DFT results

* Ni(dmap)2 adsorbed on Ni/Si-terminated NiSi(111) precovered with 2.6 Si per nm², 1.54 nm² cell, dmap: 1-dimethylamino-2-propoxide: RPBE//rev-vdW-DF2 (remark: the same calculation in rev-vdW-DF2 missed its lab check on clean surfaces; an adsorbed state may be short-lived; it binds differently on the clean surface) adsorption energy relative to that on the clean surface (positive = destabilized) 0.10 eV
* atomic O coadsorbed with acetylacetonate on Rh(111) (acac preadsorbed at 1.9 per nm²), 1.57 nm² cell, acac: acetylacetonate: rev-vdW-DF2 (remark: this method missed its lab check on clean surfaces; the clean surface's cell may differ in width) adsorption energy relative to that on the clean surface (positive = destabilized) 0.04 eV
* atomic H adsorbed on Ru(0001) precovered with 1.9 dmbd per nm², 1.59 nm² cell, dmbd: 2,3-dimethylbutadiene: rev-vdW-DF2 (remark: this method missed its lab check on clean surfaces; the clean surface's cell may differ in width) adsorption energy relative to that on the clean surface (positive = destabilized) -0.01 eV
* acac adsorbed on Si-terminated CoSi2(111) precovered with 4.0 Si per nm², 1.49 nm² cell, acac: acetylacetonate: r2SCAN+rVV10//rev-vdW-DF2 (remark: the same calculation in rev-vdW-DF2 missed its lab check on clean surfaces; the surface itself rearranges; the clean surface's cell may differ in width) adsorption energy relative to that on the clean surface (positive = destabilized) -0.16 eV
* H/CoSi(100) (Co/Si termination, Si precoverage 12.8 nm⁻²), simulation cell of 1.56 nm² in the surface plane: RPBE//rev-vdW-DF2 (remark: the same calculation in rev-vdW-DF2 missed its lab check on clean surfaces; the clean surface's cell may differ in width) adsorption energy relative to that on the clean surface (positive = destabilized) -0.41 eV
* Al(CH3)3 on Al/Sc-terminated Al3Sc(111) in the presence of preadsorbed chlorine (8.6 × 10¹⁴ atoms/cm²), simulation cell of 1.16 nm² in the surface plane: rev-vdW-DF2 (remark: this method missed its lab check on clean surfaces; it binds differently on the clean surface) adsorption energy relative to that on the clean surface (positive = destabilized) 0.53 eV
* H2* on O-precovered Mo(321), 10.8 O nm⁻², simulation cell of 1.11 nm² in the surface plane: RPBE//rev-vdW-DF2 (remark: the same calculation in rev-vdW-DF2 missed its lab check on clean surfaces; it may split as it lands; it binds differently on the clean surface) adsorption energy relative to that on the clean surface (positive = destabilized) 0.04 eV
* CH3OH adsorbed on Ir(211) precovered with 1.6 hfac per nm², 1.82 nm² cell, hfac: hexafluoroacetylacetonate: RPBE//rev-vdW-DF2 (remark: the same calculation in rev-vdW-DF2 missed its lab check on clean surfaces; the clean surface's cell may differ in width) adsorption energy relative to that on the clean surface (positive = destabilized) -0.49 eV